Computed values

[r2SCAN] a-InGaZnO4 (cooling rate 270 K/ps), In atom (bonded to 5 O; 3.99 Å from the defect) at interstitial H (charge -1; as H on metal; nearest metals In at 1.8 Å, Zn at 2.0 Å, Zn at 2.5 Å, Ga at 3.2 Å and Zn at 3.2 Å) (remark: such values missed their lab check, which had only other elements; a learned potential made the glass; usually not the lowest form at this charge; includes a lasting rearrangement of the glass): C_Q(¹¹⁵In) = -125 MHz, EFG tensor asymmetry = 0.83
[r2SCAN] amorphous In-Ga-Zn-O (In:Ga:Zn = 3:1:2), In atom (with a share of the trapped electrons; neighbours O at 2.06, 2.07, 2.17, 2.26 and 2.27 Å; nearest metal In at 3.02 Å; 4.7 Å from the defect) at an O vacancy holding one H (charge -1; as H on metal; the missing O was bonded to 2 In, 1 Ga and 1 Zn; nearest metals Zn at 1.9 Å, Ga at 2.0 Å, In at 2.1 Å, In at 2.4 Å and Ga at 3.4 Å) (remark: such values missed their lab check, which had only other elements; a learned potential made the glass; it may ionize in a larger cell; metals trap two of the electrons, and in HSE06 such forms are almost never as stable as charge +1): C_Q(¹¹⁵In) = -192 MHz, EFG tensor asymmetry = 0.55
[LAK on r2SCAN geometries] amorphous In-Ga-Zn-O (In:Ga:Zn = 2:1:1), In atom (bonded to 6 O at 2.10 to 2.55 Å), defect-free, quenched sample 5 (remark: such values missed their lab check, which had only other elements; a learned potential made the glass): C_Q(¹¹⁵In) = -99 MHz
[HSE06 on r2SCAN geometries] amorphous In2O3, In atom (bonded to 5 O; to 6 O without the defect; 3.97 Å from the defect) at interstitial H (charge -1; as H on metal; nearest metals In at 1.9 Å, In at 2.0 Å, In at 2.8 Å, In at 2.8 Å and In at 3.1 Å) (remark: such values missed their lab check, which had only other elements; a learned potential made the glass; usually not the lowest form at this charge; includes a lasting rearrangement of the glass): C_Q(¹¹⁵In) = -239 MHz
[HSE06 on r2SCAN geometries] amorphous In-Ga-Zn-O (In:Ga:Zn = 2:2:1), In atom (bonded to 6 O; 3.94 Å from the defect) at interstitial H (charge -1; as H on metal; nearest metals Zn at 1.9 Å, In at 1.9 Å, In at 2.1 Å, In at 3.2 Å and In at 3.3 Å) (remark: such values missed their lab check, which had only other elements; a learned potential made the glass; usually not the lowest form at this charge): C_Q(¹¹⁵In) = -108 MHz
[r2SCAN] amorphous In-Ga-Zn-O (In:Ga:Zn = 4:1:1), In atom (neighbours O at 2.05, 2.09, 2.14 and 2.20 Å; H at 1.85 Å; nearest metal In at 3.08 Å; 1.85 Å from the defect) at interstitial H (charge -1; as H on metal; nearest metals In at 1.9 Å, In at 2.1 Å, In at 2.9 Å, In at 3.0 Å and Zn at 3.4 Å) (remark: such values missed their lab check, which had only other elements; a learned potential made the glass; usually not the lowest form at this charge): C_Q(¹¹⁵In) = 246 MHz, EFG tensor asymmetry = 0.38
[LAK on r2SCAN geometries] amorphous In-Ga-Zn-O (In:Ga:Zn = 5:1:3), In atom (bonded to 6 O at 2.09 to 2.37 Å), defect-free, quenched sample 4 (remark: such values missed their lab check, which had only other elements; a learned potential made the glass): C_Q(¹¹⁵In) = 231 MHz
[LAK on r2SCAN geometries] amorphous In-Ga-Zn-O (In:Ga:Zn = 10:1:1), In atom (bonded to 6 O; 3.31 Å from the defect) at an O vacancy (charge +2; the missing O was bonded to 4 In; nearest metals In at 2.1 Å, In at 2.3 Å, In at 2.7 Å, In at 2.9 Å and In at 3.2 Å) (remark: such values missed their lab check, which had only other elements; a learned potential made the glass; the sign means little, as η is near 1): C_Q(¹¹⁵In) = 73 MHz